With HSE06+rVV10 on r2SCAN+rVV10 geometries, we obtain for one Ca atom on unsupported monolayer h-BN with a hole formed by removing one N and its three neighbours, its 6 rim atoms replaced with O (adatom at its adsorption site, supercell with 68 sheet atoms) an absolute HOMO level on the vacuum scale, atom side of -2.30 eV and a LUMO energy relative to the vacuum level on the atom's side of -1.48 eV. Calculations on single Sb atom on unsupported 1H-phase MoSe2 monolayer with a Mo vacancy and three of the Se atoms bonded to it also missing, cut from the upper face (where the adatom comes to rest from above, 2D periodic sheet model with 77 atoms) with r2SCAN+rVV10 yield an absolute HOMO level on the vacuum scale, atom side of -5.24 eV and a LUMO energy relative to the vacuum level on the atom's side of -4.74 eV. With HSE06+rVV10 on r2SCAN+rVV10 geometries, we obtain for Cr on free-standing pristine 1L h-BN under +6% biaxial strain (tensile) (adatom at its adsorption site, supercell with 72 sheet atoms) an absolute HOMO level on the vacuum scale, atom side of -3.96 eV and a LUMO energy relative to the vacuum level on the atom's side of -1.73 eV. Calculations on one Pd atom on free-standing monolayer h-BN with a four-atom hole (one N and its three neighbours) (where it lands, in a periodic sheet of 68 atoms) with HSE06+rVV10 on r2SCAN+rVV10 geometries yield an absolute HOMO level on the vacuum scale, atom side of -6.45 eV and a LUMO energy relative to the vacuum level on the atom's side of -5.25 eV. With r2SCAN+rVV10, we obtain for free-standing monolayer 1H-MoSe2 with O in place of one Se of the upper face (2D periodic supercell with 81 atoms) a highest filled level relative to the vacuum (upper face) of -5.63 eV and a lowest empty level relative to the vacuum (upper face) of -4.09 eV. With HSE06+rVV10 on r2SCAN+rVV10 geometries, we obtain for free-standing pristine monolayer h-BN a HOMO level (vacuum level = 0) of -6.58 eV and a vacuum-referenced LUMO energy of -1.03 eV. Calculations on single Zn atom on unsupported 1H-phase MoSe2 monolayer with a Mo vacancy and three of the Se atoms bonded to it also missing, cut from the upper face (where the adatom comes to rest from above, 2D periodic sheet model with 77 atoms) with r2SCAN+rVV10 yield an absolute HOMO level on the vacuum scale, atom side of -5.43 eV and a LUMO energy relative to the vacuum level on the atom's side of -4.78 eV. Calculations on single Ag atom on freestanding 1H-MoSe2 monolayer with one Se vacancy in the top Se layer (where the adatom comes to rest from above, 2D periodic sheet model with 80 atoms) with HSE06+rVV10 on r2SCAN+rVV10 geometries yield an absolute HOMO level on the vacuum scale, atom side of -5.15 eV and a LUMO energy relative to the vacuum level on the atom's side of -4.22 eV.